Formula & Space group & Case & Functional & Remark & Surface energy γ [J/m^2] & measured \\
\hline
rutile-type MoO2 & - & (001)-oriented surface, slab thickness = 6.7 Å & rVV10 & doubtful: it includes the strain energy of another functional's geometry & 1.72 & - \\
zinc-blende GaBi & F-43m & (110) surface, 11.2 Å film & PBEsol & - & 0.42 & - \\
trigonal LuCuS2 & P3m1 & (11-20)-oriented surface, slab thickness = 5.7 Å & PBEsol & - & 0.86 & - \\
cubic Cu & Fm-3m & (001)-oriented surface, slab thickness = 21.7 Å & PET-OMat-S (machine-learned potential) & - & 1.60 & Cu (Fm-3m): mean surface energy 1.7 J/m² (solid-vapor) \\
tetragonal CoNi4Al5 & P4/mmm & (110)-oriented surface, slab thickness = 6.0 Å & MEAM (force field) & - & 1.52 & - \\
trigonal ordered HgS0.5Se0.5 & P3m1 & (11-20)-oriented surface, slab thickness = 4.3 Å & PBEsol & - & 0.14 & - \\
orthorhombic CuSn4 & Ccce & (110)-oriented surface, slab thickness = 5.6 Å & PET-OMat-S (machine-learned potential) & - & 0.35 & - \\
orthorhombic MgSiN2 & Pna21 & (010) surface, 12.9 Å film & PET-OMat-S (machine-learned potential) & - & 1.95 & - \\
tetragonal Ni3Fe & I4/mmm & (100)-oriented surface, slab thickness = 7.0 Å & LDA & doubtful: it includes the strain energy of another functional's geometry & 2.92 & - \\
monoclinic Fe2CoNi & Cm & (010)-oriented surface, slab thickness = 7.5 Å & LDA & doubtful: it includes the strain energy of another functional's geometry & 3.18 & - \\
TiNbN2 & I41/amd & (001) surface, 6.5 Å film & PET-OMAD-S (machine-learned potential) & - & 1.09 & - \\
monoclinic Ge5SSe2Te2 & Cm & (010)-oriented surface, slab thickness = 8.0 Å & LDA & doubtful: it includes the strain energy of another functional's geometry & 0.39 & - \\
rock-salt InN & Fm-3m & (001) surface, 20.9 Å film & PBEsol & - & 0.93 & - \\
orthorhombic Al2Cu & Cmcm & (010)-oriented surface, slab thickness = 11.7 Å & r²SCAN+D3(BJ)-ATM & - & 1.47 & - \\
monoclinic Bi3SbSe3Te3 & Cm & (010)-oriented surface, slab thickness = 6.3 Å & PET-OMAD-S (machine-learned potential) & - & 0.38 & - \\
alpha-quartz SiO2 & P3221 & (0001)-oriented surface, slab thickness = 9.1 Å & PET-OMat-S (machine-learned potential) & - & 2.24 & SiO2 (quartz, P3121): mean surface energy 0.78 J/m² (powder) \\